Calculated properties

We ran optB88-vdW on monoclinic PtSeS (#10) (remark: doubtful: it includes the strain energy of another functional's geometry) and found that its energy of formation is -0.43 eV per atom.
When LiYPtSn (F-43m) is calculated with PET-OMat-S+D3(BJ) (machine-learned potential), the energy of formation is -0.99 eV per atom.
We ran r2SCAN on monoclinic BaZnH2O2At2 (#8) and found that its energy of formation is -1.52 eV per atom.
When Cu3Al3SeS5 (P31m) is calculated with HSE06, the energy of formation is -0.80 eV per atom.
We ran LDA on YNi2P2 (P-3m1) (remark: doubtful: it includes the strain energy of another functional's geometry) and found that its energy of formation is -1.03 eV per atom.
When CsZnAs (P-6m2) is calculated with PBEsol+D3(BJ), the energy of formation is -0.42 eV per atom.
When rhombohedral Ba3Pt2AuAs3 (#155) is calculated with r2SCAN, the energy of formation is -1.13 eV per atom.
When tetragonal BaMg2Ge2 (#139) is calculated with r2SCAN+SOC, the energy of formation is -0.56 eV per atom.